free-standing GeO2(110) thin film (rutile, P42/mnm, 4 cation layers), 2 by 1 cell, each surface having taken up 5 H2O for every 36 Å² by r²SCAN+rVV10 (remark: not checked against measurements) → layer-resolved ECoN averaged over both slab faces, cation layer 1 from the surface 6.0, layer-resolved ECoN averaged over both slab faces, cation layer 2 from the surface 6.0
intermetallic CuBi (Pmma), r²SCAN geometry, b < a < c setting by r2SCAN (remark: without dispersion, so weakly bound layers or chains may lie too far apart) → a-axis ρ₀λ figure of merit in the constant-mean-free-path approximation 12.1 ×10⁻¹⁶ Ω m², product of bulk resistivity and electron mean free path for current along b, with constant mean free path 16.4 ×10⁻¹⁶ Ω m², c-axis ρ₀λ figure of merit in the constant-mean-free-path approximation 95.7 ×10⁻¹⁶ Ω m², resistivity-mean free path product ρλ in the constant-λ approximation (from the orientationally averaged conductivity) 19.5 ×10⁻¹⁶ Ω m²